Simulation summary

hydroxylated monoclinic HfO2(-111), with 2.3 terminal OH and 2.3 bridging OH per nm², reaction [C6H6N]* + MoCl5 → Cl* + [C6H6N]MoCl4 at a full inhibitor layer of aniline (bound by aniline + OH* → C6H6N* + H2O; 4.6 per nm²), 1.31 nm² cell
functional: r2SCAN+rVV10
remark: an unconfirmed saddle
Bader charge of the reacting Hf atom at the transition state: 2.70 e